First-principles data

When a Zn atom (neighbours O at 1.82, 1.91, 1.99 and 2.25 Å; nearest metal Zn at 2.88 Å; 2.77 Å from the defect) at interstitial H (charge +1; as a hydroxyl; nearest metals Zn at 2.6 Å, In at 2.7 Å, Zn at 2.8 Å, In at 2.9 Å and In at 3.2 Å) in amorphous In-Zn oxide (In:Zn = 5:1) is calculated with r²SCAN (remark: not checked against measurements; a learned potential made the glass; without the cell's charged background, about 0.2 eV higher per unit of positive charge; with the core hole its sign may differ), the initial-state Zn 1s core-level binding energy shift relative to the Zn average in the defect-free film is 0.56 eV and the initial-state Zn 1s core-level shift (CLS) from the same atom's binding energy in the pristine structure is 0.67 eV. When a Zn atom (bonded to 5 O; 3.59 Å from the defect) at an O vacancy (charge 0; the missing O was bonded to 1 Ga and 2 Zn; nearest metals Ga at 1.5 Å, Zn at 1.7 Å, Zn at 1.9 Å, Ga at 2.7 Å and Ga at 2.7 Å) in InGaZnO4 (amorphous, quench rate = 270 K/ps) is calculated with r²SCAN (remark: not checked against measurements; a learned potential made the glass; includes a lasting rearrangement of the glass; with the core hole its sign may differ), the initial-state Zn 1s core-level binding energy shift relative to the Zn average in the defect-free film is -0.01 eV and the initial-state Zn 1s core-level shift (CLS) from the same atom's binding energy in the pristine structure is 0.01 eV.